Computed values

## low-density amorphous structure of InGaZnO4 at 4.75 grams per cubic centimetre, Ga atom (bonded to 4 O; 2.68 Å from the defect) at an O vacancy (charge 0; the missing O was bonded to 1 In and 2 Ga; nearest metals Ga at 1.5 Å, In at 1.9 Å, Ga at 2.7 Å, Zn at 3.2 Å and Zn at 3.3 Å)
HSE06 on r2SCAN geometries results
remark: such values missed their lab check; a learned potential made the glass
⁷¹Ga quadrupole coupling constant (C_Q): 29.6 MHz